Relaxed structures from a DFT study of interstitial O near the interface of amorphous Al2O3 on amorphous In3GaZn2O8

They can include metastable forms and reference structures, such as a clean host or a free molecule. Learned potentials proposed many of the starting structures, and made any amorphous part.

A periodic cell (Al52Ga10In30O159Zn20, charge +2), relaxed in r2SCAN:
271
Lattice="11 0 0 0 11 0 0 0 26.1985" pbc="T T T"
O 0.328 10.066 0.216
O 7.54 9.467 0.262
In 8.245 3.503 0.389
In 2.558 3.752 0.645
O 5.555 7.153 0.64
Zn 6.907 0.22 0.811
Zn 3.586 0.341 0.771
O 9.228 5.162 1.024
Ga 5.735 5.262 1.05
In 3.479 7.455 1.103
In 9.401 9.12 1.082
O 5.976 3.188 1.165
O 1.33 7.737 1.169
O 3.859 5.218 1.427
In 0.083 6.048 1.399
Zn 0.061 2.416 1.62
O 9.192 2.246 1.73
O 3.277 9.678 1.737
O 3.303 2.037 1.918
Zn 1.343 9.711 1.956
O 1.051 3.962 2.274
O 9.436 7.495 2.409
O 5.853 0.093 2.455
O 0.869 0.791 2.572
O 8.864 10.53 2.587
Zn 8.461 5.723 2.717
In 5.33 2.115 2.799
O 6.526 5.623 2.773
O 3.961 7.277 3.171
Zn 4.144 5.2 3.417
Ga 10.341 0.098 3.517
Ga 2.348 1.538 3.466
In 4.307 9.474 3.549
Zn 8.888 2.722 3.551
O 0.575 6.516 3.601
O 0.249 9.44 3.634
O 7.171 1.972 3.929
O 9.447 4.501 4.02
Ga 10.203 7.737 4.108
In 7.285 10.7 4.147
O 4.717 3.531 4.227
O 3.571 0.385 4.275
In 0.658 4.451 4.298
Zn 2.318 7.136 4.263
O 6.147 8.941 4.281
O 10.062 1.497 4.638
In 6.433 6.896 4.553
O 2.66 5.3 4.806
O 1.784 2.577 4.887
O 8.553 7.123 5.013
O 2.943 8.736 5.21
Zn 1.182 9.507 5.375
In 6.337 2.866 5.623
O 8.857 10.159 5.585
O 6.87 4.989 5.7
O 10.867 8.095 5.889
Zn 4.347 0.486 6.033
O 6.391 0.52 5.995
In 3.177 3.865 6.122
In 8.984 5.001 6.056
O 5.122 6.874 6.226
O 0.135 4.85 6.3
In 9.181 1.014 6.5
Zn 1.16 1.629 6.503
O 4.525 2.36 6.61
O 8.163 2.943 6.745
In 8.913 8.403 6.842
O 1.109 10.702 6.854
Zn 0.421 6.572 7.049
In 3.891 8.249 7.081
Zn 5.848 5.468 7.285
O 10.612 2.107 7.479
O 4.329 10.282 7.586
O 2.114 2.853 7.729
O 9.382 6.419 7.651
O 1.801 7.776 7.853
O 7.154 8.724 7.909
O 4.168 4.707 8.038
In 6.474 10.756 7.989
Ga 0.929 9.48 8.202
O 8.404 0.56 8.428
In 3.991 2.527 8.675
In 7.753 2.784 8.821
O 10.19 9.126 8.751
O 5.934 1.7 8.889
O 6.814 4.835 8.873
In 0.373 3.068 9.123
Zn 8.622 5.633 9.234
O 4.393 7.992 9.182
O 9.419 3.889 9.729
Zn 2.275 7.524 9.794
In 6.572 8.14 9.819
O 1.846 9.648 9.818
In 3.995 10.069 9.823
O 3.332 1.042 9.985
In 4.784 5.239 10.001
O 6.112 10.177 10.175
In 9.238 0.188 10.305
O 10.931 1.336 10.329
Ga 10.149 8.098 10.325
O 1.827 3.831 10.377
O 8.504 7.232 10.392
Zn 1.575 0.434 10.627
O 0.52 6.945 10.629
O 4.608 3.281 10.693
O 7.865 1.772 10.817
Zn 5.877 1.615 10.888
O 3.202 6.345 11.036
O 6.021 6.501 11.085
O 9.861 9.56 11.519
Ga 3 2.863 11.569
In 9.007 3.165 11.821
In 1.407 5.382 11.83
O 3.805 9.505 11.985
Zn 7.826 6.565 12.17
O 2.041 1.431 12.261
In 4.546 7.431 12.29
O 10.893 3.801 12.433
O 7.893 4.696 12.641
O 5.344 1.206 12.68
O 6.299 8.508 12.715
Zn 5.583 10.315 12.784
O 2.87 4.183 12.857
O 9.682 1.507 13.054
Ga 0.494 1.92 13.074
Ga 9.944 9.053 13.315
O 8.762 7.623 13.513
In 2.572 9.351 13.63
O 0.652 8.506 13.815
O 0.721 5.793 13.861
O 3.457 7.451 14.005
O 0.405 0.258 14.178
Ga 5.876 2.068 14.199
O 5.645 3.916 14.207
Al 10.89 4.311 14.156
Al 7.482 4.275 14.319
Zn 3.827 4.501 14.404
O 7.664 2.481 14.522
O 0.846 2.918 14.634
In 7.162 8.508 14.633
O 1.677 10.996 14.628
O 6.323 10.437 14.668
O 9.313 9.927 14.848
Al 0.701 7.131 14.945
O 9.388 4.568 15
In 9.14 1.101 15.151
O 7.245 5.75 15.378
O 3.09 9.347 15.724
O 5.215 1.565 15.909
O 10.194 7.281 15.891
Al 3.65 7.591 15.882
O 4.043 5.752 15.961
Al 8.938 6.009 15.991
O 5.605 7.686 15.973
O 2.987 3.51 16.222
O 1.904 6.835 16.157
Al 6.129 0.065 16.288
Al 9.75 8.987 16.348
Al 1.176 2.623 16.367
Al 5.756 5.86 16.439
Al 1.922 10.484 16.429
O 10.355 2.082 16.623
Al 2.344 5.163 16.712
O 8.076 8.444 16.665
O 7.815 0.4 16.77
O 2.002 1.166 16.911
Al 4.521 2.866 16.943
O 0.305 9.737 16.933
O 0.635 4.285 16.995
O 5.733 4.167 17.219
Al 9.764 3.568 17.413
O 5.478 9.853 17.404
O 8.872 5.153 17.538
Al 6.521 8.281 17.517
O 8.035 2.875 17.848
O 3.813 7.753 17.875
O 6.598 6.411 17.995
Al 7.251 4.438 18.135
O 2.592 10.262 18.204
Al 7.904 1.213 18.338
O 4.187 2.047 18.449
Al 4.09 9.398 18.382
O 2.513 5.301 18.459
Al 2.523 1.181 18.747
Al 0.797 9.63 18.702
O 1.417 2.591 18.898
Al 2.681 6.96 18.973
Al 1.093 4.367 19.132
O 6.455 0.613 19.173
O 10.182 3.498 19.198
O 1.3 8.01 19.164
O 6.796 8.562 19.268
O 10.117 9.104 19.267
O 9.32 0.881 19.363
O 0.015 5.759 19.456
O 0.786 0.214 19.579
Al 10.868 1.86 19.579
Al 7.186 6.826 19.715
O 7.48 4.757 19.886
Al 10.634 7.447 19.911
Al 5.062 1.569 19.965
Al 9.404 5.044 19.979
O 8.902 6.824 20.051
O 4.503 9.379 20.16
Al 6.356 10.018 20.313
Al 9.446 10.36 20.279
O 3.344 0.901 20.403
O 3.4 6.796 20.567
O 1.8 4.338 20.933
O 5.902 6.414 20.889
O 5.883 2.862 20.967
O 7.946 10.231 21.095
O 0.394 1.904 21.318
Al 6.103 4.66 21.333
Al 4.798 7.787 21.319
O 5.546 0.392 21.399
Al 0.924 0.194 21.495
Al 3.775 10.513 21.498
O 0.137 7.431 21.626
O 2.062 9.839 21.562
O 9.809 4.64 21.656
Al 2.919 5.514 21.668
O 10.391 10.386 21.747
O 6.135 8.812 21.987
Al 1.343 3.1 22.11
O 4.332 4.588 22.223
Al 6.47 1.709 22.3
Al 1.683 8.175 22.413
Al 0.083 5.75 22.554
O 3.595 8.274 22.604
O 8.137 2.276 22.693
Al 7.528 9.576 22.68
O 7.153 4.851 22.837
O 1.853 6.323 22.822
O 2.738 2.408 23.01
Al 8.774 4.056 22.977
O 3.956 10.916 23.312
O 0.625 4.057 23.354
Al 10.414 9.992 23.45
O 0.985 0.412 23.451
Al 4.111 3.402 23.525
O 8.947 8.89 23.493
O 7.015 0.083 23.6
O 5.558 2.389 23.697
O 9.814 5.893 23.805
Al 2.621 0.859 23.895
O 0.709 8.802 23.873
O 4.97 6.428 24.103
Al 6.519 5.752 24.245
Al 4.113 7.9 24.229
Al 8.471 1.445 24.259
Al 9.215 7.373 24.446
Al 5.384 10.794 24.365
O 9.794 0.307 24.581
O 9.302 3.358 24.606
O 5.354 9.09 24.835
O 7.52 7.1 24.864
Al 0.026 3.859 24.976
O 3.979 3.385 25.308
Al 0.493 0.609 25.368
O 2.783 8.041 25.356
O 2.312 0.628 25.572
Al 5.657 2.585 25.604
O 6.561 4.588 25.582
Al 0.991 8.406 25.634
O 7.428 1.77 25.674
O 5.159 0.758 25.846
O 10.237 7.756 25.83
Al 6.518 8.201 25.842
O 0.416 2.333 25.866
O 0.991 4.955 25.979

A periodic cell (Al52Ga10In30O159Zn20, charge +2), relaxed in r2SCAN:
271
Lattice="11 0 0 0 11 0 0 0 26.1985" pbc="T T T"
O 0.359 10.126 0.206
In 8.286 3.498 0.312
O 7.523 9.447 0.272
In 2.54 3.755 0.614
O 5.564 7.115 0.62
Zn 6.859 0.192 0.821
Zn 3.552 0.371 0.772
Ga 5.734 5.229 1.05
O 9.263 5.163 0.998
In 3.489 7.451 1.098
In 9.393 9.151 1.115
O 5.965 3.177 1.159
O 1.343 7.773 1.185
O 3.855 5.207 1.427
In 0.108 6.073 1.424
Zn 0.049 2.47 1.581
O 9.18 2.274 1.721
O 3.285 9.697 1.729
O 3.303 2.06 1.929
Zn 1.347 9.745 1.948
O 1.045 3.995 2.282
O 9.434 7.504 2.433
O 5.84 0.105 2.479
O 0.862 0.835 2.554
O 8.858 10.564 2.591
Zn 8.468 5.721 2.678
In 5.332 2.132 2.81
O 6.538 5.612 2.767
O 3.967 7.28 3.164
Zn 4.124 5.191 3.408
Ga 10.349 0.138 3.499
Ga 2.34 1.559 3.467
Zn 8.873 2.755 3.534
In 4.313 9.486 3.545
O 0.582 6.539 3.631
O 0.245 9.471 3.63
O 7.174 1.981 3.946
O 9.446 4.527 4.016
Ga 10.2 7.754 4.131
O 4.715 3.538 4.245
O 6.161 8.934 4.25
In 7.281 10.706 4.158
O 3.531 0.379 4.288
In 0.656 4.458 4.312
Zn 2.338 7.143 4.276
In 6.433 6.892 4.543
O 10.064 1.532 4.625
O 2.663 5.308 4.823
O 1.787 2.587 4.903
O 8.551 7.143 5.044
O 2.983 8.73 5.228
Zn 1.217 9.508 5.337
In 6.348 2.872 5.643
O 8.845 10.171 5.596
O 6.868 4.995 5.701
O 10.873 8.128 5.913
Zn 4.314 0.498 6.042
O 6.349 0.504 5.985
In 3.197 3.874 6.131
In 8.979 5.032 6.054
O 0.123 4.834 6.319
O 5.178 6.927 6.263
In 9.196 1.044 6.474
Zn 1.204 1.605 6.517
O 4.539 2.367 6.633
O 8.194 2.957 6.746
O 1.231 10.674 6.831
In 8.894 8.419 6.857
Zn 0.421 6.572 7.046
In 3.914 8.27 7.12
Zn 5.881 5.496 7.306
O 10.681 1.89 7.598
O 4.307 10.328 7.642
O 2.142 2.859 7.735
O 9.403 6.449 7.661
O 1.819 7.757 7.864
O 7.191 8.749 8.023
In 6.462 10.759 7.981
O 4.205 4.732 8.066
Ga 0.96 9.459 8.164
O 8.389 0.567 8.377
In 4.027 2.573 8.698
In 7.816 2.791 8.834
O 10.22 9.192 8.802
O 5.973 1.725 8.886
O 6.866 4.846 8.884
In 0.405 3.064 9.115
Zn 8.677 5.628 9.25
O 4.397 8.021 9.234
O 9.48 3.871 9.689
Zn 2.346 7.476 9.797
O 1.864 9.698 9.777
In 3.982 10.113 9.864
In 4.896 5.248 10.031
In 6.609 8.216 9.969
In 9.351 0.087 10.141
O 3.284 1.169 10.161
O 6.084 10.27 10.18
Ga 10.213 8.069 10.347
O 1.886 3.742 10.387
O 8.555 7.22 10.414
O 10.923 1.39 10.47
Zn 1.508 0.422 10.578
O 0.591 6.917 10.605
O 4.738 3.286 10.685
O 8.011 1.677 10.825
Zn 6.036 1.578 10.855
O 3.248 6.275 11.062
O 6.061 6.527 11.163
Ga 3.107 2.796 11.494
O 9.905 9.543 11.512
In 9.225 2.976 11.858
In 1.458 5.315 11.853
O 3.739 9.492 11.949
Zn 7.917 6.386 12.139
In 4.5 7.466 12.313
O 10.878 3.983 12.405
O 2.104 1.247 12.459
O 5.432 1.24 12.617
O 7.928 4.523 12.553
O 6.246 8.614 12.654
O 2.897 4.007 12.848
Zn 5.456 10.352 12.802
O 9.916 1.405 13.298
Ga 9.923 8.99 13.299
O 3.092 0.781 13.415
O 8.686 7.599 13.468
Ga 0.675 1.415 13.733
O 0.63 8.39 13.694
In 2.473 9.521 13.655
O 0.934 5.666 13.998
O 3.399 7.572 14.003
Al 10.949 4.243 14.135
Ga 5.849 2.075 14.2
O 5.643 3.914 14.185
Al 7.498 4.232 14.249
Zn 3.802 4.452 14.399
O 7.656 2.434 14.475
In 7.118 8.524 14.58
O 1.09 10.885 14.629
O 6.273 10.46 14.661
O 0.899 2.894 14.754
O 9.351 9.923 14.82
O 9.408 4.535 14.931
Al 0.737 7.106 14.919
In 9.048 1.074 15.245
O 7.24 5.72 15.317
O 3.005 9.412 15.717
O 10.177 7.254 15.815
O 5.188 1.588 15.904
O 4.011 5.777 15.89
Al 8.941 5.963 15.914
Al 3.608 7.655 15.855
O 5.587 7.697 15.933
O 1.885 6.904 16.21
Al 6.063 0.069 16.285
O 2.961 3.539 16.287
Al 9.727 8.947 16.306
Al 1.742 10.509 16.303
Al 5.737 5.864 16.374
Al 1.184 2.652 16.536
O 8.043 8.465 16.621
O 10.332 2.073 16.683
Al 2.331 5.213 16.692
O 7.745 0.396 16.799
O 2.006 1.137 16.871
Al 4.494 2.877 16.955
O 0.222 9.705 16.976
O 0.591 4.328 17.053
O 5.702 4.183 17.197
Al 9.729 3.572 17.44
O 5.441 9.855 17.396
O 8.842 5.146 17.481
Al 6.495 8.286 17.488
O 7.994 2.876 17.856
O 3.81 7.767 17.854
O 6.583 6.413 17.957
Al 7.226 4.461 18.105
O 2.533 10.253 18.225
Al 7.857 1.218 18.365
O 4.157 2.027 18.442
O 2.499 5.318 18.444
Al 4.041 9.416 18.363
Al 2.49 1.128 18.713
Al 0.78 9.618 18.71
O 1.37 2.576 18.787
Al 2.672 6.976 18.945
Al 1.071 4.38 19.092
O 6.417 0.6 19.195
O 10.142 3.502 19.229
O 1.278 7.994 19.18
O 6.784 8.563 19.245
O 10.107 9.098 19.323
O 9.277 0.886 19.38
O 10.992 5.747 19.514
O 0.742 0.218 19.581
Al 10.836 1.855 19.56
Al 7.17 6.831 19.684
O 7.463 4.753 19.867
Al 10.616 7.446 19.936
Al 5.014 1.551 19.956
Al 9.379 5.043 20.033
O 8.878 6.819 20.062
O 4.486 9.38 20.151
Al 6.335 10.002 20.312
Al 9.428 10.366 20.298
O 3.308 0.888 20.399
O 3.406 6.797 20.532
O 5.858 2.855 20.936
O 1.821 4.304 20.877
O 5.893 6.412 20.865
O 7.922 10.22 21.106
O 0.394 1.923 21.292
Al 6.077 4.662 21.301
Al 4.782 7.781 21.294
O 5.51 0.378 21.419
Al 0.903 0.207 21.49
Al 3.743 10.494 21.503
Al 2.92 5.498 21.608
O 2.029 9.838 21.564
O 9.739 4.67 21.737
O 0.113 7.433 21.654
O 10.365 10.418 21.771
O 6.125 8.785 21.971
Al 1.365 3.099 22.088
O 4.329 4.581 22.192
Al 6.401 1.716 22.26
Al 1.678 8.176 22.413
Al 0.11 5.755 22.577
O 3.594 8.283 22.591
O 8.095 2.155 22.692
Al 7.531 9.508 22.672
O 7.129 4.791 22.812
O 1.884 6.327 22.767
Al 8.685 3.883 22.919
O 2.758 2.401 22.977
O 0.676 4.075 23.322
O 3.923 10.896 23.333
O 0.971 0.434 23.46
Al 4.109 3.412 23.513
O 8.965 8.858 23.487
Al 10.427 9.984 23.462
O 7.004 10.983 23.648
O 5.548 2.376 23.685
Al 2.609 0.883 23.899
O 0.725 8.807 23.884
O 10.092 5.956 23.997
O 4.99 6.406 24.072
Al 8.328 1.224 24.236
Al 6.535 5.719 24.23
Al 4.108 7.864 24.212
Al 5.348 10.744 24.38
Al 9.27 7.377 24.492
O 9.77 0.281 24.588
O 9.266 3.49 24.561
O 7.556 7.062 24.844
O 5.349 9.044 24.834
Al 10.963 4.071 24.92
O 3.983 3.394 25.293
Al 0.46 0.699 25.359
O 2.787 8.029 25.353
O 2.288 0.762 25.585
Al 5.651 2.581 25.601
O 6.559 4.559 25.568
O 7.415 1.746 25.663
Al 1 8.443 25.651
O 5.143 0.741 25.842
O 0.336 2.443 25.821
Al 6.533 8.163 25.828
O 10.233 7.838 25.887
O 1.034 5.022 25.988

A periodic cell (Al52Ga10In30O159Zn20, charge +2), relaxed in r2SCAN:
271
Lattice="11 0 0 0 11 0 0 0 26.1985" pbc="T T T"
O 0.317 10.073 0.227
O 7.548 9.469 0.274
In 8.239 3.469 0.457
In 2.569 3.745 0.678
O 5.555 7.167 0.653
Zn 6.903 0.219 0.813
Zn 3.577 0.341 0.77
O 9.251 5.134 1.02
Ga 5.748 5.276 1.065
In 3.475 7.453 1.103
In 9.404 9.116 1.115
O 5.994 3.164 1.188
O 1.329 7.734 1.159
O 3.876 5.211 1.443
In 0.102 6.027 1.412
Zn 0.067 2.393 1.647
O 3.287 9.677 1.742
O 9.201 2.194 1.765
O 3.316 2.019 1.934
Zn 1.353 9.72 1.952
O 1.073 3.935 2.29
O 9.487 7.457 2.397
O 5.88 0.078 2.467
O 0.889 0.778 2.623
Zn 8.49 5.696 2.718
O 8.898 10.49 2.664
In 5.346 2.089 2.829
O 6.553 5.621 2.78
O 4.002 7.268 3.162
Zn 4.184 5.184 3.431
Ga 2.382 1.519 3.497
In 4.372 9.477 3.529
Ga 10.368 0.085 3.591
Zn 8.936 2.675 3.597
O 0.631 6.481 3.604
O 0.273 9.413 3.619
O 7.196 1.941 3.953
O 9.496 4.476 4.018
Ga 10.254 7.704 4.096
In 7.333 10.705 4.204
O 3.655 0.4 4.292
O 4.74 3.511 4.257
In 0.702 4.421 4.324
Zn 2.382 7.117 4.277
O 6.203 8.95 4.288
In 6.47 6.901 4.565
O 10.096 1.475 4.737
O 2.696 5.286 4.837
O 1.817 2.552 4.923
O 8.593 7.116 4.989
O 3.052 8.722 5.2
Zn 1.272 9.457 5.293
In 6.396 2.833 5.653
O 6.907 4.939 5.692
O 8.916 10.173 5.66
O 10.948 8.05 5.859
In 9.007 4.98 6.031
Zn 4.397 0.475 6.071
O 6.457 0.525 6.079
In 3.233 3.832 6.127
O 5.236 6.931 6.275
O 0.153 4.742 6.36
Zn 1.234 1.548 6.539
In 9.255 0.977 6.65
O 4.587 2.346 6.664
O 8.255 2.902 6.788
In 8.966 8.394 6.832
O 1.354 10.612 6.783
Zn 0.459 6.516 7.015
In 3.967 8.288 7.095
Zn 5.881 5.44 7.273
O 9.391 6.41 7.577
O 2.163 2.861 7.748
O 4.376 10.346 7.688
O 10.788 1.668 7.804
O 1.891 7.68 7.808
O 7.197 8.789 7.908
O 4.2 4.7 8.05
Ga 0.996 9.373 8.066
In 6.531 10.807 8.091
O 10.29 8.964 8.588
O 8.431 0.625 8.689
In 4.015 2.549 8.713
In 7.768 2.802 8.834
O 6.853 4.807 8.908
O 5.933 1.712 9.02
In 0.43 3.146 9.038
Zn 8.567 5.754 9.148
O 4.367 8.033 9.212
O 9.518 4.026 9.581
Zn 2.313 7.43 9.742
O 1.877 9.672 9.702
In 6.565 8.173 9.763
In 3.988 10.14 9.883
In 4.824 5.274 9.968
O 3.174 1.194 10.201
Ga 10.205 8.103 10.255
O 6.101 10.178 10.27
Zn 1.394 0.369 10.363
O 8.527 7.282 10.371
O 1.753 3.784 10.482
O 0.555 6.901 10.586
In 9.181 0.397 10.686
O 4.614 3.352 10.738
O 10.987 1.523 10.755
Zn 5.947 1.825 11.004
O 7.921 2.119 10.973
O 6.02 6.573 11.014
O 3.208 6.271 11.054
O 9.988 9.582 11.365
Ga 3.002 2.786 11.533
In 8.952 3.795 11.6
In 1.424 5.361 11.887
O 3.794 9.522 11.977
Zn 7.793 6.931 12.226
In 4.534 7.442 12.241
O 1.985 1.26 12.559
O 10.717 3.661 12.581
O 5.356 1.204 12.688
O 7.798 5.027 12.674
Zn 5.605 10.297 12.733
Ga 0.135 1.81 12.783
O 6.278 8.449 12.78
O 2.741 3.962 12.944
O 9.758 0.574 13.008
Ga 9.968 9.487 13.296
O 8.806 8.003 13.485
In 2.503 9.306 13.579
O 0.601 5.73 13.785
O 0.572 8.557 13.782
O 2.487 0.998 13.906
O 3.421 7.43 13.928
Ga 6.006 2 14.201
O 5.73 3.849 14.197
Al 7.524 4.319 14.295
O 1.528 0.032 14.397
O 7.821 2.468 14.357
Al 10.934 4.191 14.417
Zn 3.895 4.345 14.357
O 0.318 2.405 14.593
O 6.384 10.497 14.644
In 7.179 8.556 14.683
Al 0.604 7.119 14.842
O 9.295 4.565 14.961
O 9.51 10.046 15.058
In 9.204 1.113 15.213
O 7.223 5.773 15.396
O 3.105 9.364 15.638
Al 3.611 7.597 15.798
O 5.277 1.576 15.907
O 4.022 5.747 15.855
O 10.152 7.23 15.898
Al 8.917 5.952 16.016
O 1.879 6.876 16.019
O 5.587 7.695 15.969
O 3.019 3.45 16.123
O 0.702 4.348 16.169
Al 6.136 0.058 16.286
Al 1.085 2.553 16.274
Al 1.925 10.464 16.337
Al 5.714 5.879 16.405
Al 9.787 8.943 16.408
Al 2.321 5.157 16.5
O 8.072 8.474 16.702
O 7.789 0.449 16.799
O 1.959 1.137 16.831
O 10.298 2.099 16.848
Al 4.51 2.849 16.914
O 0.377 9.674 16.927
O 5.656 4.201 17.216
O 5.472 9.839 17.384
Al 6.508 8.275 17.519
Al 9.46 3.432 17.572
O 8.8 5.083 17.556
O 3.775 7.735 17.827
O 7.819 2.854 17.988
O 6.564 6.399 18.008
Al 7.115 4.496 18.192
O 2.607 10.277 18.162
O 2.351 5.282 18.289
Al 4.075 9.377 18.35
Al 7.814 1.163 18.399
O 4.149 2.044 18.428
Al 2.479 1.185 18.686
O 1.355 2.663 18.74
Al 0.835 9.63 18.68
Al 2.642 6.916 18.896
O 6.372 0.563 19.194
O 10.111 3.498 19.229
O 1.295 7.997 19.154
O 10.131 9.116 19.242
Al 1.143 4.376 19.279
O 6.755 8.552 19.276
O 9.279 0.872 19.368
O 0.798 0.253 19.506
Al 10.841 1.855 19.507
O 0.012 5.734 19.471
Al 7.165 6.835 19.74
O 7.446 4.793 19.927
Al 10.639 7.45 19.909
Al 5.008 1.575 19.973
Al 9.379 5.062 19.998
O 8.896 6.838 20.01
O 4.458 9.373 20.143
Al 6.308 10.004 20.332
Al 9.42 10.343 20.268
O 3.283 0.927 20.39
O 3.38 6.733 20.494
O 5.876 6.423 20.911
O 5.858 2.863 20.97
O 1.86 4.301 20.952
O 7.918 10.219 21.084
O 0.422 1.933 21.24
Al 4.754 7.79 21.279
O 5.49 0.4 21.405
Al 6.08 4.665 21.37
Al 0.925 0.218 21.461
O 2.038 9.837 21.532
Al 3.741 10.531 21.479
O 0.101 7.449 21.627
O 9.792 4.665 21.666
Al 2.924 5.533 21.701
O 10.385 10.416 21.716
O 6.091 8.827 21.967
Al 1.337 3.084 22.142
Al 6.455 1.7 22.316
O 4.33 4.599 22.255
Al 1.644 8.174 22.403
Al 0.053 5.777 22.568
O 3.56 8.22 22.578
O 8.122 2.297 22.695
Al 7.493 9.58 22.677
O 1.821 6.314 22.822
O 7.138 4.864 22.862
O 2.74 2.42 23.034
Al 8.767 4.089 23.004
O 3.923 10.893 23.306
O 0.977 0.453 23.408
O 0.59 4.049 23.358
Al 10.394 10.005 23.422
O 8.927 8.901 23.473
O 6.976 0.091 23.571
Al 4.109 3.413 23.558
O 5.55 2.394 23.71
O 9.777 5.896 23.813
Al 2.608 0.858 23.893
O 0.698 8.832 23.866
O 4.946 6.417 24.141
Al 4.097 7.897 24.218
Al 8.503 1.507 24.27
Al 6.503 5.756 24.278
Al 9.194 7.391 24.45
Al 5.362 10.793 24.357
O 9.793 0.319 24.561
O 9.295 3.346 24.618
O 5.349 9.087 24.819
O 7.502 7.116 24.866
Al 0.023 3.846 24.998
O 3.982 3.379 25.337
O 2.773 8.059 25.349
Al 0.478 0.604 25.373
O 2.296 0.607 25.564
Al 5.66 2.577 25.622
O 6.564 4.591 25.612
Al 0.979 8.417 25.632
O 7.429 1.764 25.676
O 5.15 0.751 25.843
O 10.227 7.779 25.817
O 0.403 2.319 25.88
Al 6.509 8.217 25.851
O 1.004 4.94 25.986
